We ran revPBE on Ta2VN3 (Immm) and found that its density of states within about 0.2 eV of the Fermi energy is 0.503 states/eV per atom, its spin polarization near EF is 24.96 % and its largest on-site spin moment is 1.403 μB.